{"compound": "C12H17MnN3", "space_group": "No. 2", "method": "HSE", "computed band gap [eV]": 4.08}